formula; case; method; remark; integrated molar absorption coefficient summed over their IR stretching bands (before the step, field normal to the surface) [km/mol]
NH2/H-terminated AlN(10-10) (one NH2 on each surface Al, one H on each surface N); those unreacted N-H bonds that were held in place (4 per cell) around the step N-H* + HfCl4 → N-HfCl3* + HCl, 0.9 nm² supercell; finite-field PBEsol; "not checked against measurements; each bond is taken as a local mode"; 92